Simulation summary

reaction 1/2 Al(C2H5)3(g) + 1/2 [Cu(Me-amd)]2(g) → Cu(s) + 1/2 Al(Me-amd)(C2H5)2(g) + 1/2 HMe-amd(g) + 1/2 C2H4(g), HMe-amd: N,N'-dimethylacetamidine, Me-amd: N,N'-dimethylacetamidinate; ωB97M(2) with measured sublimation enthalpies (remark: the same calculation in ωB97M-V missed its lab check); ΔH_r at 298 K -0.59 eV
wz-GaN with a cation-site Lu concentration of 33.3%, (0001) film, ε_xx = ε_yy = +2%, single SQS cell (Ga32Lu16N48); PBEsol (remark: not checked against measurements); unit-cell parameter a 3.426 Å; lattice constant c 5.149 Å
adsorbate-free wurtzite-type ZnO(10-10), surface O atom (bonded to 4 Zn; 0.2 Å below the adsorbate-free surface's top heavy atom) beside reacted SiH2I2 (split into H2ISi (on O and Zn) and I (on Zn)), 0.75 nm⁻² coverage; PBEsol ΔSCF on r²SCAN+rVV10 geometries (remark: its lab check passed, but had no case like this; other products may be lower); BE(O 1s) relative to E_vac of the surface prior to adsorption (single-line experimental calibration) 535.14 eV; O 1s binding energy shift relative to the substrate peak -0.47 eV
SnO2(110) (rutile, fluorinated, F coverage 9.3 nm⁻²), ligand transfer F* + TiCl4 → Cl* + TiFCl3, which hands Cl to a top Sn atom (originally bonded to 5 O and 1 F), 1.29 nm² surface cell; r²SCAN+rVV10 (remark: not checked against measurements; its electronic state is in doubt; sensitive to the slab's thickness); energy of the most stable bound state found, relative to the separated reactants -1.20 eV; ΔE_rxn from the most strongly bound state found to the separated products 0.76 eV
ZrPtGa (P-62m); r2SCAN (remark: the lattice has imaginary phonons at 295 K in one or more functionals); a-axis lattice constant 7.1277 Å; lattice parameter c 3.6007 Å
InGaZnO4 (amorphous, low density, 4.75 g/cm³), In atom (neighbours O at 2.09, 2.10, 2.14, 2.21 and 2.22 Å; nearest metal Ga at 2.99 Å; 3.76 Å from the defect) at an O vacancy with one H 3.1 Å away (charge 0; as H on metal; the missing O was bonded to 1 In, 1 Ga and 1 Zn; the metals nearest to the vacant site are In at 1.7 Å, Zn at 2.2 Å, Zn at 3.2 Å, In at 3.4 Å and Ga at 3.4 Å); LAK on r²SCAN geometries (remark: a learned potential made the glass; this form is never the stable one in HSE06); s-orbital spin population in the atom's PAW sphere 0.004 electrons; p-orbital spin population in the atom's PAW sphere 0.002 electrons; d-orbital spin population in the atom's PAW sphere 0.000 electrons
Mg and Hf co-doped wurtzite GaN (16.7% and 16.7% of cation sites, respectively), (0001) film, 0% biaxial strain, Ga32Mg8Hf8N48 SQS cell, homogeneous polarization switching via the h-BN-like structure; HSE06 on r²SCAN+rVV10 geometries (remark: not checked against measurements); ferroelectric switching barrier 352.9 meV per formula unit
PtAl2 (Fm-3m), freestanding [110]-oriented nanowire, 1.05 nm in diameter,, 21 atoms per unit cell, composition Al14Pt7; RPBE on rescaled r²SCAN geometries (remark: not checked against measurements; partly reconstructed from the ideal cut); energy per atom relative to the bulk crystal at 0 K 0.499 eV atom⁻¹; excess energy normalized by the nominal surface area at 0 K 1.19 J/m²
amorphous phase of In-Ga-Zn-O with 1:1:2 cation stoichiometry, O atom (neighbours Ga at 1.93 Å (which has 4 O), Zn at 1.99 Å (3 O), Zn at 2.01 Å (4 O), Zn at 2.03 Å (4 O); 2.59 Å from the defect) at an O vacancy holding one H (charge -1; as H on metal; the missing O was bonded to 2 In and 2 Zn; nearest metals Zn at 1.9 Å, In at 2.1 Å, Zn at 2.7 Å, In at 3.0 Å and Ga at 3.2 Å); r2SCAN (remark: such values missed their lab check; a learned potential made the glass; metals trap two of the electrons, and in HSE06 such forms are almost never as stable as charge +1); ¹⁷O NMR quadrupolar coupling parameter C_Q 2.21 MHz; η_Q 0.49
rhombohedral perovskite LaAlO3, vacant lanthanum site, overall spin moment 5 μB when the defect charge is +2, 4 μB when it is +1; HISS (remark: from an extrapolated curve; such values missed their lab check); energy released on relaxing charge state +2 from the equilibrium geometry of charge state +1 to its own 1.31 eV; Huang–Rhys factor in charge state +2, starting from the geometry of charge state +1 40
Mo(110) with half a monolayer of O adsorbed at three-fold hollows in a (2×1) pattern, O atom (bonded to C, and to 2 Mo of the surface; one of 2 alike) of intact adsorbed tricarbonyl(1,3-cyclohexadiene)ruthenium, 0.89 nm⁻² coverage; r²SCAN+rVV10 (remark: a bond of the surface opens); bond distance R(O–C) 1.33 Å; closest O–Mo contact distance to the surface 2.16 Å; longest adsorbate–surface O–Mo bond 2.18 Å; vertical distance above the highest heavy atom of the adsorbate-free surface 0.6 Å
HCOOH* → CHOH* + O* on Ru(0001) with 1.9 chd per nm², 1.59 nm² cell, chd: 1,3-cyclohexadiene; RPBE//rev-vdW-DF2; activation energy (E_a) relative to the adsorbed reactant state 0.93 eV
clean GaN(10-10), ordered monolayer of the sulfonic acid C8H18O3S (R-SO3H → RSO3* + H*, R = octyl, H* on a surface anion), 2.43 molecules/nm², 2 per cell; optB88-vdW on rev-vdW-DF2 geometries (remark: this kind of calculation missed its lab check; such changes were mostly too negative); ΔWF upon coating (vacuum-level offset, band bending not included) -0.10 eV
F-43m GaP host with silicon incorporated at 3.12% of the phosphorus lattice positions (7.7×10²⁰ cm⁻³), periodic neutral impurities, r2SCAN lattice of the undoped host, spin-orbit coupling neglected; r2SCAN (remark: not checked against measurements); Fermi velocity relative to that of the undoped band, corrected for supercell zone folding 0.99; spectral weight of the unfolded band at the Fermi surface 80 %; projection of the band onto Si atoms at the Fermi surface 7.0 %; contribution of the replaced host atom to the band at the Fermi surface before doping 2.3 %
amorphous phase of In-Ga-Zn-O with 2:1:3 cation stoichiometry, O atom (bonded to 1 In, 1 Ga and 2 Zn; 3.53 Å from the defect) at an O vacancy (charge +2; the missing O was bonded to 2 Ga and 1 Zn; nearest metals Ga at 1.4 Å, Zn at 2.2 Å, Ga at 2.5 Å, Zn at 2.7 Å and Zn at 2.8 Å); HSE06 on r²SCAN geometries (remark: such values missed their lab check; a learned potential made the glass; includes a lasting rearrangement of the glass); ¹⁷O NMR quadrupolar coupling parameter C_Q 4.60 MHz
rocksalt MgO, pair made of boron at the magnesium position and scandium at the magnesium position, lowest-energy structure taken separately for each charge; r2SCAN (remark: not checked against measurements); (+1/0) thermodynamic transition level above the valence band edge 5.02 eV; pressure dependence of the (+1/0) level above E_V, d(E_T − E_V)/dP 30 meV/GPa; pressure coefficient of the energy separation from the (+1/0) level up to the CBM 31 meV/GPa